First-principles data

DFT (r2SCAN) gives monoclinic Ti₄N₅ in C2/m, #12 a volume of 10.3 Å³ per atom. DFT (r2SCAN) gives Sr2LaF7 in Imm2 a volume of 14.9 Å³ per atom. DFT (r2SCAN) predicts that CsCl-type AlRh (treated as non-magnetic) has a volume of 13.2 Å³ per atom. DFT (r2SCAN) gives tetragonal Sn₂Pt₅Rh in I4mm, #107 a volume of 16.1 Å³ per atom. DFT (r2SCAN) gives monoclinic GeSi₇C₈ in Pm, #6 a volume of 10.5 Å³ per atom. DFT (r2SCAN) predicts that orthorhombic ZrPbSi₂O₈ in Pmma, #51 has a volume of 11.3 Å³ per atom. r2SCAN+rVV10 predicts that RbI7 in Pc has a volume of 45.0 Å³ per atom. r2SCAN+rVV10 gives rhombohedral Cd₃Tl₂Cl₈ in R3̄m, #166 a volume of 29.2 Å³ per atom.